wurtzite AlN in P63mc, #186, sodium dopant on an aluminum site (Na_{Al}), charge -1, spin 1/2, about Cs symmetry, nucleus: Al with 4 N at 1.87 to 1.91 Å, 1.91 Å from the atom with the most spin | DD-PBE0 on HSE06 geometries | ²⁷Al C_Q 6.27 MHz | net spin within the atom's Voronoi cell 0.000 electrons
alpha-Al2O3 in R-3c, #167, osmium dopant on an aluminum site (Os_{Al}), charge -2, spin 1/2, about C1 symmetry, nucleus: Al with 6 O at 1.79 to 2.15 Å, 2.59 Å from the atom with the most spin | DD-PBE0 on HSE06 geometries (remark: this charge is never the stable one) | ²⁷Al C_Q -3.50 MHz | net spin within the atom's Voronoi cell 0.021 electrons